Simulation summary

When BaAu₅ (space group P6/mmm, #191) is calculated with revPBE, the density of states within about 0.2 eV of the Fermi energy is 0.479 states/eV per atom.
We ran LDA+SOC on HfPtTe₄ (space group P2/m, #10) and found that its density of states within about 0.2 eV of the Fermi energy is 0.468 states/eV per atom.
When Sn₂FeNbO₆ (space group P4/mmm, #123) (3 GPa) is calculated with WC, the density of states within about 0.2 eV of the Fermi energy is 0.320 states/eV per atom, the spin polarization near E_F is -47.74 % and the largest on-site spin moment is 2.899 μB.
When Mn₂STe (space group Cm, #8) is calculated with PBE (remark: doubtful), the density of states within about 0.2 eV of the Fermi energy is 0.358 states/eV per atom and the spin polarization near E_F is -34.50 %.
When MoReS4 (space group P-6m2) is calculated with LDA, the density of states within about 0.2 eV of the Fermi energy is 0.600 states/eV per atom.
We ran PBE on IrPd₂NiGe₂ (space group P-4m2, #115) and found that its density of states within about 0.2 eV of the Fermi energy is 0.384 states/eV per atom.
When CuSn (space group P6/mmm, #191) ((0001)-plane biaxial strain: -1.2%) is calculated with r²SCAN+rVV10, the density of states within about 0.2 eV of the Fermi energy is 0.395 states/eV per atom, the E(ε) − E(0) is 1.902 meV atom⁻¹ and the mean in-plane normal stress in the tension-positive convention is -0.933 GPa.
We ran PBE+D3(BJ) on ZnIn₂ (space group I4/mcm, #140) (uniaxially strained by +0.8% along [001]) and found that its density of states within about 0.2 eV of the Fermi energy is 0.394 states/eV per atom.
We ran SCAN on gamma-TiCu (space group P4/nmm, #129) and found that its density of states within about 0.2 eV of the Fermi energy is 0.557 states/eV per atom and its average v_F is 3.882 10⁵ m/s.
When Li₂PdAu (space group Fm-3m, #225) is calculated with rVV10, the density of states within about 0.2 eV of the Fermi energy is 0.252 states/eV per atom, the average v_F is 9.644 10⁵ m/s, the VRH shear modulus G is 14.91 GPa, the Young's modulus (Voigt–Reuss–Hill average) is 41.73 GPa, the elastic tensor component C11 is 71.45 GPa and the elastic tensor component C12 is 68.06 GPa.
We ran PBEsol+U on GdO₂ (space group Fm-3m, #225) (4 GPa) and found that its density of states within about 0.2 eV of the Fermi energy is 0.758 states/eV per atom, its average v_F is 2.782 10⁵ m/s, its spin polarization near E_F is 99.83 % and its largest on-site spin moment is 6.809 μB.
We ran r2SCAN on WNbCo₆ (space group P4/mmm, #123) ((001)-plane biaxial strain: +3.6%, cell clamped out of plane) (remark: doubtful: the k-mesh, or the interpolation on it, may be too coarse) and found that its density of states within about 0.2 eV of the Fermi energy is 0.952 states/eV per atom.
When rock-salt ZrN (space group Fm-3m, #225) is calculated with SCAN, the density of states within about 0.2 eV of the Fermi energy is 0.322 states/eV per atom, the average v_F is 10.53 10⁵ m/s, the VRH shear modulus G is 155.7 GPa, the Young's modulus (Voigt–Reuss–Hill average) is 390.8 GPa, the elastic tensor component C11 is 561.0 GPa and the elastic tensor component C12 is 117.8 GPa. Experiment gives it a shear modulus of 160 GPa, a Young's modulus of 510 GPa (fcc), a C11 of 471 GPa (rock salt) and a C12 of 88 GPa (rock salt).
We ran PBE on rock-salt CdTe and found that its density of states within about 0.2 eV of the Fermi energy is 0.439 states/eV per atom and its average v_F is 5.486 10⁵ m/s.
When rock-salt VO (space group Fm-3m) is calculated with LAK (remark: not the ground state; doubtful), the density of states within about 0.2 eV of the Fermi energy is 1.248 states/eV per atom and the average v_F is 3.921 10⁵ m/s.
We ran PBE on L10 AuAg (uniaxially strained by +1.5% along [100]) and found that its density of states within about 0.2 eV of the Fermi energy is 0.290 states/eV per atom, its average v_F is 12.29 10⁵ m/s, its E(ε) − E(0) is 0.668 meV atom⁻¹ and its uniaxial stress (tension positive) is 0.797 GPa.
When VNbO₄ (space group Cmmm, #65) is calculated with r2SCAN, the density of states within about 0.2 eV of the Fermi energy is 0.405 states/eV per atom, the spin polarization near E_F is 82.22 % and the largest on-site spin moment is 1.635 μB.
When NbMoCu₆ (space group P-6m2, #187) is calculated with PBEsol, the density of states within about 0.2 eV of the Fermi energy is 0.885 states/eV per atom.
When Pt (space group Fm-3m, #225) is calculated with PBEsol+SOC, the density of states within about 0.2 eV of the Fermi energy is 1.586 states/eV per atom and the average v_F is 4.049 10⁵ m/s.
We ran r²SCAN+rVV10 on SnSi₃ (space group C2, #5) (at the lattice parameters of GeSi₃) and found that its density of states within about 0.2 eV of the Fermi energy is 0.144 states/eV per atom.
We ran PBEsol on CoNiSi₄ (space group P4/mmm, #123) ((001)-plane biaxial strain: -1.5%) and found that its density of states within about 0.2 eV of the Fermi energy is 0.186 states/eV per atom, its E(ε) − E(0) is 3.988 meV atom⁻¹ and its mean in-plane normal stress in the tension-positive convention is -3.416 GPa.
When Zr₂GeSi₃ (space group C2, #5) (at the lattice parameters of Ti₂GeSi₃) is calculated with MS2, the density of states within about 0.2 eV of the Fermi energy is 0.289 states/eV per atom.
When GaN (space group P-6m2, #187) is calculated with vdW-DF-cx, the density of states within about 0.2 eV of the Fermi energy is 0.286 states/eV per atom and the average v_F is 4.899 10⁵ m/s.
When Si₂GeSn (space group P3m1, #156) (uniaxially strained by +3% along [11-20], zero transverse strain) is calculated with LDA, the density of states within about 0.2 eV of the Fermi energy is 0.072 states/eV per atom, the E(ε) − E(0) is 7.673 meV atom⁻¹ and the uniaxial stress (tension positive) is 3.546 GPa.
We ran revTPSS on CdSnSe₂ (space group P-6m2, #187) and found that its density of states within about 0.2 eV of the Fermi energy is 0.227 states/eV per atom.
We ran revTPSS on TiNbNi4Al2 (space group P4/mmm) and found that its density of states within about 0.2 eV of the Fermi energy is 0.848 states/eV per atom.
When B2 YZn (space group Pm-3m, #221) is calculated with WC, the density of states within about 0.2 eV of the Fermi energy is 1.145 states/eV per atom and the average v_F is 2.898 10⁵ m/s.
We ran r2SCAN on Si4CSn3 (space group Pm) (at 2 GPa) (remark: doubtful: the k-mesh, or the interpolation on it, may be too coarse) and found that its density of states within about 0.2 eV of the Fermi energy is 0.184 states/eV per atom.
When TaNbN₂ (space group C2/m, #12) (3 GPa) is calculated with rSCAN, the density of states within about 0.2 eV of the Fermi energy is 0.299 states/eV per atom.
When RuPd (space group P4/mmm, #123) is calculated with LDA, the density of states within about 0.2 eV of the Fermi energy is 1.478 states/eV per atom and the average v_F is 4.118 10⁵ m/s.
We ran PBEsol on CdNdPd (space group P-62m) (remark: doubtful) and found that its density of states within about 0.2 eV of the Fermi energy is 1.959 states/eV per atom and its spin polarization near E_F is 68.25 %.
We ran PBE+D3(BJ) on Sn₃CdO₄ (space group Amm2, #38) and found that its density of states within about 0.2 eV of the Fermi energy is 0.057 states/eV per atom.